CaYIr4 in P-6m2, no. 187 | r2SCAN meta-GGA | magnetic moment per atom 0.00 μ_B/atom
BiVO4 in R3m, no. 160 | r2SCAN meta-GGA | magnetic moment per atom 0.00 μ_B/atom
LiMg2B4 in R-3m, no. 166 | rev-vdW-DF2 | magnetic moment per atom 0.00 μ_B/atom
InBi3 in R-3m, no. 166 | r2SCAN+rVV10 | magnetic moment per atom 0.00 μ_B/atom
rock-salt CaO in Fm-3m | HSE06 hybrid DFT | magnetic moment per atom 0.00 μ_B/atom
CdGeSb2Te4I2 in P-3m1, no. 164 | r2SCAN meta-GGA | magnetic moment per atom 0.00 μ_B/atom
Sr4SnBi4 in P-43n, no. 218 | r2SCAN+rVV10 | magnetic moment per atom 0.00 μ_B/atom
PbCdSiS4 in P212121, no. 19 | r2SCAN+rVV10 | magnetic moment per atom 0.00 μ_B/atom
InTaF6 in R-3, no. 148 | r2SCAN+rVV10 | magnetic moment per atom 0.00 μ_B/atom
V2W2O11 in P212121, no. 19 | r2SCAN+U | magnetic moment per atom 0.00 μ_B/atom
Ti2TaSb in P42/mmc, no. 131 | r2SCAN meta-GGA (remark: the magnetic order is undecided) | magnetic moment per atom 0.41 μ_B/atom
NaAlBiSb3 in Pnma, no. 62 | r2SCAN+rVV10 | magnetic moment per atom 0.00 μ_B/atom
MgHfN2 in R-3m | r2SCAN+rVV10 | magnetic moment per atom 0.00 μ_B/atom
monoclinic MoO2 | DFT (PBEsol) | magnetic moment per atom 0.00 μ_B/atom
SrCa2Al2Ge2 in Immm, no. 71 | r2SCAN meta-GGA | magnetic moment per atom 0.00 μ_B/atom
AgNO3 in R3c, no. 161 | r2SCAN+rVV10 | magnetic moment per atom 0.00 μ_B/atom